Calculated properties

Calculations on Ba$_{2}$MgS$_{3}$ in Pnma, no. 62 with r2SCAN+rVV10 yield a heat of formation of -2.19 eV/atom. With r2SCAN, we obtain for Na$_{4}$SnGe$_{2}$S$_{6}$ in C2, no. 5 a heat of formation of -0.95 eV/atom. With r2SCAN+U, we obtain for CeCm$_{3}$(PO$_{4}$)$_{4}$ in Cm, no. 8 a heat of formation of -3.27 eV/atom. With r2SCAN, we obtain for Ti$_{3}$PtN in Cmcm, no. 63 a heat of formation of -1.32 eV/atom. Calculations on NaGa2UI8 in P2/m with r2SCAN+U yield a heat of formation of -0.79 eV/atom. With r2SCAN, we obtain for Cu$_{2}$ZnInSe$_{4}$ in I$\bar{4}$2m, no. 121 a heat of formation of -0.53 eV/atom. With r2SCAN, we obtain for Mn$_{5}$B$_{6}$ in Cmmm, no. 65 a heat of formation of -0.42 eV/atom. With r2SCAN, we obtain for RbTaWO$_{6}$ in Ima2, no. 46 a heat of formation of -2.70 eV/atom. With r2SCAN+U+rVV10, we obtain for K$_{3}$Co$_{2}$Br$_{8}$ in R$\bar{3}$m, no. 166 a heat of formation of -1.16 eV/atom. Calculations on Pd$_{3}$Se$_{4}$ in R$\bar{3}$m, no. 166 with r2SCAN+rVV10 yield a heat of formation of -0.29 eV/atom. Calculations on Ca$_{8}$NiCu$_{2}$ in C2/m, no. 12 with r2SCAN+rVV10 yield a heat of formation of 0.04 eV/atom. With r2SCAN, we obtain for RhPt$_{3}$Si$_{4}$ in Pm, no. 6 a heat of formation of -0.77 eV/atom. With r2SCAN, we obtain for Sc$_{2}$PdZn$_{6}$ in C2/m, no. 12 a heat of formation of -0.38 eV/atom. With r2SCAN, we obtain for HfPtGa in P-62m a heat of formation of -1.03 eV/atom. With r2SCAN+U+rVV10, we obtain for Cs$_{2}$MoBrCl$_{6}$ in P$\bar{1}$, no. 2 a heat of formation of -1.46 eV/atom. Calculations on La$_{2}$Pt$_{6}$AlB in I4mm, no. 107 with r2SCAN yield a heat of formation of -1.03 eV/atom. With r2SCAN+U, we obtain for TlMnVF$_{6}$ in C2, no. 5 a heat of formation of -2.83 eV/atom. With r2SCAN, we obtain for YZrRu$_{2}$ in P4/mmm, no. 123 a heat of formation of -0.50 eV/atom. With r2SCAN+U+rVV10, we obtain for RbFe$_{2}$Cl$_{6}$ in C2, no. 5 a heat of formation of -1.31 eV/atom. Calculations on RhIn$_{8}$Bi$_{2}$ in Cm, no. 8 with r2SCAN yield a heat of formation of -0.08 eV/atom. Calculations on Ca$_{3}$PtSn$_{3}$Bi$_{2}$ in P$\bar{6}$2m, no. 189 with r2SCAN+rVV10 yield a heat of formation of -0.70 eV/atom. Calculations on RbCaBiBr$_{6}$ in P312, no. 149 with r2SCAN+rVV10 yield a heat of formation of -1.58 eV/atom. With r2SCAN+rVV10, we obtain for Rb$_{3}$CeSb$_{2}$Te$_{6}$ in C2/m, no. 12 a heat of formation of -0.95 eV/atom. Calculations on ZrSbS$_{4}$ in C2/m, no. 12 with r2SCAN+rVV10 yield a heat of formation of -0.97 eV/atom. With r2SCAN, we obtain for Nb$_{3}$CTe$_{3}$ in P2$_{1}$/m, no. 11 a heat of formation of -0.54 eV/atom. With r2SCAN, we obtain for Eu$_{2}$LuS$_{3}$ in P$\bar{3}$m1, no. 164 a heat of formation of -2.34 eV/atom. Calculations on NaNpS$_{2}$ in I4$_{1}$/amd, no. 141 with r2SCAN yield a heat of formation of -1.92 eV/atom. Calculations on Y$_{2}$IrPd in Fm$\bar{3}$m, no. 225 with r2SCAN yield a heat of formation of -0.92 eV/atom. Calculations on Tl$_{2}$PuF$_{6}$ in P4$_{2}$/mnm, no. 136 with r2SCAN yield a heat of formation of -2.99 eV/atom. Calculations on PtAg in Pmmn, no. 59 with r2SCAN yield a heat of formation of -0.04 eV/atom. With r2SCAN+U, we obtain for U$_{2}$CmO$_{6}$ in Cc, no. 9 a heat of formation of -3.66 eV/atom. Calculations on Ti$_{2}$IrZn$_{2}$ in Cmmm, no. 65 with r2SCAN yield a heat of formation of -0.48 eV/atom.